Simulation summary

| Compound | Symmetry | Case | Theory | Result |
|---|---|---|---|---|
| KIn2Br3 | Cmcm | - | r²SCAN+rVV10 | volume 32.7 Å³ per atom |
| InPt5Si | P4/mmm | - | r²SCAN | magnetization M 0.00 μB/atom |
| YC4 | Pbam | - | GGA-PBE | density 4.44 g cm⁻³; cohesive energy E_c 7.00 eV atom⁻¹; DOS at E_F 0.21 per eV per atom |
| MoZnBa2O6 | Fm-3m | - | r²SCAN+U | density 6.62 g cm⁻³; energy relative to competing phases -24 meV per atom |
| CaV2O5 | Cmcm | - | r²SCAN | theoretical band gap 1.38 eV |
| Ni2ThB2 | C2/c | ISPIN = 1 | r²SCAN | density 9.59 g cm⁻³; cohesive energy E_c 6.05 eV atom⁻¹; DOS at E_F 0.516 per eV per atom |
| FeAg2O4 | Pnma | - | r²SCAN | theoretical smallest direct gap 0.61 eV |
| LuCsO2 | R-3m | - | G0W0 with the Bethe-Salpeter equation (from r²SCAN) | lowest G₀W₀-BSE excitation energy at Q = 0 4.48 eV; theoretical excitonic binding energy entering the optical bandgap 0.37 eV |
| ThMo6As2S6 | R-3 | - | r²SCAN | magnetization M 0.00 μB/atom |
| GaTaNi2 | Fm-3m | - | r²SCAN+rVV10 | density 11.88 g cm⁻³; cohesive energy E_c 5.68 eV atom⁻¹; DOS at E_F 0.47 per eV per atom |
| LuCoGa | Pnma | - | r²SCAN | E_form -0.41 eV atom⁻¹ |
| CoFe2VO6 | R3 | - | r²SCAN | density 5.33 g cm⁻³; cohesive energy E_c 5.42 eV atom⁻¹; DOS at E_F 0.391 per eV per atom |